First-principles data

According to LAK, AgInSeTe (R3m) (remark: doubtful: it includes the strain energy of another functional's geometry) has an enthalpy of formation of -0.4 eV atom⁻¹.

According to MS0, Al$_{6}$NP$_{3}$As$_{2}$ (Pm) (remark: doubtful: it includes the strain energy of another functional's geometry) has an enthalpy of formation of -0.7 eV atom⁻¹.

According to PBEsol, intermetallic LaIrAg (Imma) has an enthalpy of formation of -0.4 eV atom⁻¹.

At the PBEsol level, In$_{2}$Sb$_{7}$ (indium antimonide) (P-31m) shows an enthalpy of formation of 0.2 eV atom⁻¹.

According to r²SCAN, Mn$_{2}$C (manganese carbide) (P6$_{3}$/mmc) has an enthalpy of formation of 0.2 eV atom⁻¹.

According to SOGGA, LaScPtCoZn$_{4}$ (Amm2) (remark: doubtful: it includes the strain energy of another functional's geometry) has an enthalpy of formation of -0.4 eV atom⁻¹.

According to OFR2, intermetallic CaLa$_{2}$Ag$_{6}$ (P6/mmm) (remark: doubtful: it includes the strain energy of another functional's geometry) has an enthalpy of formation of -0.3 eV atom⁻¹.

At the r2SCAN+rVV10 level, Ag$_{2}$MoTe$_{4}$ (silver molybdenum telluride) (I-42m) shows an enthalpy of formation of 0.0 eV atom⁻¹.

According to rev-vdW-DF2, CuAsO$_{4}$ (C2/m) has an enthalpy of formation of -0.9 eV atom⁻¹.

At the SOGGA level, MoTaSeTe$_{3}$ (P3m1) (remark: doubtful: it includes the strain energy of another functional's geometry) shows an enthalpy of formation of -0.4 eV atom⁻¹.

At the PET-OMat-S (machine-learned potential) level, intermetallic HfMnRhCu (P-42m) shows an enthalpy of formation of -0.3 eV atom⁻¹.

At the mBEEF level, RbSrCl3 (R-3, rhombohedral) (remark: doubtful: it includes the strain energy of another functional's geometry) shows an enthalpy of formation of -2.6 eV atom⁻¹.